Computed values

CdSiN2 (space group #33); r²SCAN+D4; density 5.96 g/cm³; energy above competing phases -3 meV/atom
MnCoSi2 (space group P21); DFT (r2SCAN); density 6.35 g/cm³; energy above competing phases 51 meV/atom; cohesive energy 4.69 eV/atom; states at Fermi level 0.30 per eV per atom
L21 InHfPd2; DFT (r2SCAN); density 11.99 g/cm³; energy above competing phases -26 meV/atom; cohesive energy 4.97 eV/atom; states at Fermi level 0.55 per eV per atom
Au5Pd6Ge (space group #71); DFT (r2SCAN); density 14.63 g/cm³; energy above competing phases -1 meV/atom; cohesive energy 4.02 eV/atom; states at Fermi level 0.25 per eV per atom